First-principles data

formula & system & theory & remark & A$_{iso}$(⁶⁹Ga) [MHz] & gallium-69 principal hyperfine value of least magnitude [MHz] & intermediate-magnitude principal value of the ⁶⁹Ga hyperfine tensor [MHz] & ⁶⁹Ga HFC tensor principal value of greatest magnitude [MHz] \\
\hline
amorphous Ga2O3 & Ga atom (neighbours O at 1.85, 1.85, 1.92, 1.93 and 2.14 Å; nearest metal Ga at 2.93 Å; 4.98 Å from the defect) at an O vacancy holding one H (charge 0; as H on metal; the missing O was bonded to 3 Ga; nearest metals Ga at 1.7 Å, Ga at 1.8 Å, Ga at 1.9 Å, Ga at 3.3 Å and Ga at 3.3 Å) & LAK on r²SCAN geometries & not checked against measurements; a learned potential made the glass; the isotropic part lacks core polarization; this form is never the stable one in HSE06 & 60.2 & 58.3 & 58.5 & 63.9 \\
melt-quenched amorphous InGaZnO$_4$ (quench rate 3 K/ps) & Ga atom (neighbours O at 1.81, 1.88, 1.90 and 1.90 Å; nearest metal Ga at 3.08 Å; 2.2 Å from the defect) at interstitial H (charge 0; as H on metal; nearest metals Zn at 1.7 Å, Ga at 2.2 Å, Ga at 2.7 Å, In at 2.9 Å and Zn at 3.2 Å) & LAK on r²SCAN geometries & a learned potential made the glass; the isotropic part lacks core polarization; this form is never the stable one in HSE06 & -69.6 & -66.6 & -70.4 & -71.8 \\